DFT results

Compound; Space group; Functional; Remark; E_form [eV atom⁻¹]
ordered MoS₁.₇₅Se₀.₂₅; Pm; PET-OMAD-S+D3(BJ) (machine-learned potential); -; -1.04
GaHg₂; P6̄2m; PBE; -; 0.07
CCrNTi; Pm; LAK; doubtful: it includes the strain energy of another functional's geometry; -0.85
LiTmNi; P-62m; PBE; -; -0.22
BaCu₂O₄Pb; Amm2; revTPSS; doubtful: it includes the strain energy of another functional's geometry; -1.16
C₇Ta₆V; Immm; PET-OMAD-S (machine-learned potential); -; -0.65
OSnTi₂; Cmmm; PBE; -; -1.16
Al₂NbRh₄Ti; Pmm2; LDA; doubtful: it includes the strain energy of another functional's geometry; -0.64